self-consistent HSE06 on r2SCAN+rVV10 geometries predicts that a short-circuited WN(0001)/Hf0.5Zr0.5O2(001)/WN(0001) capacitor with a polar Pca2_1 film and W-terminated electrodes (8-cation-layer film, cation-ordered, WN electrodes (NiAs structure) strained to the film's lattice, monodomain, sharp interfaces, polarization referenced to the cubic fluorite phase) (remark: the same calculation in HSE06 missed its lab check; the electrode is strained by up to 7.2%; a hybrid is unreliable in the metal) has an electron SBH at the interface on the tail side of the polarization vector of 2.51 eV, an electron injection barrier at the electrode to which the polarization points of 2.51 eV, an EF − EV at the interface that the polarisation points away from of 3.27 eV and a depth of the valence-band maximum below the electrode Fermi level (P toward the interface) of 3.28 eV.

LDA on r2SCAN+rVV10 geometries predicts that a short-circuited TiN(111)/Hf0.5Zr0.5O2(001)/TiN(111) capacitor with a polar Pca2_1 film and Ti-terminated electrodes (t = 8 cation layers, ordered alloy, B1 TiN strain-matched to the film, abrupt monodomain model, P = 0 for cubic fluorite, 1/2 excess F per outermost cation at the top interface, P pointing from bottom to top) (remark: the same calculation in HSE06 missed its lab check; sensitive to spin) has an electron SBH at the interface on the tail side of the polarization vector of 0.76 eV, an electron injection barrier at the electrode to which the polarization points of 0.61 eV, an EF − EV at the interface that the polarisation points away from of 3.24 eV and a depth of the valence-band maximum below the electrode Fermi level (P toward the interface) of 3.39 eV.

HSE06 band edges on the r2SCAN+rVV10 line-up predicts that a short-circuited Ru(0001)/wurtzite Al0.86Sc0.14N(0001)/Ru(0001) capacitor (film thickness 8 cation layers, ordered zigzag chains of the minor cation, hcp Ru constrained to the film's in-plane lattice, abrupt junctions, one domain) (remark: this method missed its lab check) has an electron SBH at the interface on the tail side of the polarization vector of 2.23 eV, an electron injection barrier at the electrode to which the polarization points of 2.55 eV, an EF − EV at the interface that the polarisation points away from of 2.60 eV and a depth of the valence-band maximum below the electrode Fermi level (P toward the interface) of 2.28 eV.

TASK on r2SCAN+rVV10 geometries gives the short-circuited TiN(111)/wz-Al0.67Sc0.33N(0001)/TiN(111) heterostructure with each electrode terminated by its Ti plane (8 cation planes thick, ordered alloy with zigzag chains of the rarer cation, rock-salt TiN strained to fit the film, abrupt single-domain model, with 2/3 N added for each outermost cation at its top interface, polarized toward the top interface) (remark: the same calculation in HSE06 missed its lab check; the electrode is strained by up to 5.6%) an electron SBH at the interface on the tail side of the polarization vector of 0.86 eV, an electron injection barrier at the electrode to which the polarization points of 2.14 eV, an EF − EV at the interface that the polarisation points away from of 3.12 eV and a depth of the valence-band maximum below the electrode Fermi level (P toward the interface) of 1.84 eV.